DFT results

When Ba2F6Mg (P-3m1) is calculated with SevenNet-0+D3(BJ) (machine-learned potential), the second-order elastic constant C44 is 34.91 GPa, the ν_VRH is 0.302, the vL (polycrystal) is 4.686 km/s, the isotropic aggregate VS is 2.497 km/s and the Debye characteristic temperature from elastic data is 339.3 K.
When GeHf2N4 (I-42d) is calculated with DFT-r2SCAN (remark: without LO-TO splitting), the highest Γ-point phonon frequency is 796 1/cm.
When Pb3S2Se (C2/c) is calculated with DFT-r2SCAN (remark: doubtful), the electron band mass is 0.17 mₑ.
We ran BEEF-vdW on Ge3PtSr (I4mm) (ε_[001] = +3.6%, uniaxial) and found that its cell volume per atom is 22 Å³ per atom.
We ran DFT (LDA) on C54 titanium digermanide (Fddd) ((001) plane strained biaxially by +1%, remaining dimensions unchanged) and found that its lowest Γ-point phonon frequency excluding acoustic modes (imaginary reported as negative) is 87.22 1/cm.
We ran PET-OMat-S (machine-learned potential) on C3VW2 (Cm) and found that its lowest Γ-point phonon frequency excluding acoustic modes (imaginary reported as negative) is 175.0 1/cm.
We ran GFN1-xTB (tight binding) on AlIn3N4 (P-43m) (biaxial ε∥ = +1%, (001) plane) and found that its cell volume per atom is 16 Å³ per atom.
We ran DFT-r2SCAN on BeMnO4Zn2 (I-42m) (ε_[110] = -1.6%, uniaxial) and found that its largest on-site spin moment is 4.166 μ_B, its energy relative to the unstrained structure is 1.230 meV/atom and its uniaxial normal stress (compression negative) is -2.304 GPa.